crystal; symmetry; method; result
Ge2SiO6; No. 5; DFT-HSE06; "Young's modulus in HSE06 78 GPa; shear modulus 33.4 GPa; bulk modulus in HSE06 39 GPa"
Mg3VO4; No. 10; DFT-HSE06; "Young's modulus in HSE06 302 GPa; shear modulus in HSE06 125 GPa; bulk modulus in HSE06 172 GPa; Young's modulus over density 73.2 GPa cm³/g"
MgBe3TiB3P3O18; No. 159; DFT-HSE06; "Young's modulus in HSE06 243 GPa; shear modulus in HSE06 95 GPa; bulk modulus in HSE06 183 GPa; Young's modulus over density 87.0 GPa cm³/g"
AlReO4; No. 12; DFT-HSE06; "Young's modulus in HSE06 353 GPa; shear modulus in HSE06 139 GPa; bulk modulus 260 GPa"
ThVO4; No. 88; DFT-HSE06; "Young's modulus in HSE06 147 GPa; shear modulus in HSE06 54 GPa; bulk modulus 184 GPa"
Lu2ScCr6N9; No. 148; DFT-HSE06; "Young's modulus in HSE06 445 GPa; shear modulus 186.4 GPa; bulk modulus in HSE06 241 GPa"
zircon-type PrVO4; -; DFT-HSE06; "Young's modulus in HSE06 113 GPa; shear modulus in HSE06 42 GPa; bulk modulus 121 GPa"
MnAl2BO6; Pnma; DFT-HSE06; "Young's modulus in HSE06 327 GPa; shear modulus in HSE06 131 GPa; bulk modulus in HSE06 212 GPa; Young's modulus over density 79.1 GPa cm³/g"